| compound | space group | case | method | result |
|---|---|---|---|---|
| Bi5SbS4Te5 | P3m1 | -1% biaxial strain parallel to (0001) | PET-OMat-S+D3(BJ) (machine-learned potential) | volume per atom 29.4 Å³/atom |
| TiMo3S6Te2 | P3m1 | +1.6% biaxial strain in (0001), no Poisson relaxation | r2SCAN+D3(BJ) | average nearest-neighbor distance ⟨d_NN⟩ 2.479 Å; smallest first-neighbour distance of tellurium 2.710 Å; maximum first-shell bond length around tellurium 2.714 Å |
| MgLaCu2Sb2 | P-3m1 | - | PET-OMat-S (machine-learned potential) | formation energy -0.49 eV/atom |
| pyrite-type zinc dioxide | - | uniaxial [110] strain of +1% | LDA | calculated min. direct gap 2.331 eV |
| SrTiAs2O8 | C2/c | - | PBEsol | electron band mass 1.35 m_0 |
| SiCl4 | I-43m | - | r2SCAN+D3(BJ) | volume per atom 32.8 Å³/atom |
| TiPtGe | P21/m | - | r2SCAN | bulk elastic modulus 160 GPa |
| MoMnCo6 | P-6m2 | - | PBEsol+DMFT | highest long-lived on-site d-electron moment in the paramagnetic (PM) phase 2.283 μB; largest equal-time local magnetic moment of any d shell 2.934 μB; m*/m_band 2.412 |